- ScF3 (Pm-3m), -3% uniaxial strain along [110], other dimensions held: DFT (LDA) strain energy per atom 8.911 meV per atom, uniaxial normal stress (compression negative) -5.399 GPa
- C10H8I2N2Pt (C2/c), at 0.5 GPa: HSE06+D3 calculated minimum vertical band gap 2.557 eV
- ordered ZrS1.5Se0.5, nanosheet: r2SCAN-L harmonic mean of the directional hole effective masses 0.263 m_0
- 211 MAX phase Nb2AlC: SevenNet-0 (machine-learned potential) average volume per atom 14.8 Å3/atom
- potassium thallium iodide KTlI2 (No. 166): DFT (LDA) average volume per atom 39.2 Å3/atom
- ordered In0.4Al0.6As0.6Sb0.4 (No. 44): TPSSh calculated energy band gap 0.99 eV
- AlInPSb (Pm): DFT (r2SCAN) average volume per atom 27.2 Å3/atom
- indium gallium antimonide InGa6Sb7 (No. 146): SCAN+rVV10 (remark: doubtful: it includes the strain energy of another functional's geometry) formation enthalpy -0.13 eV per atom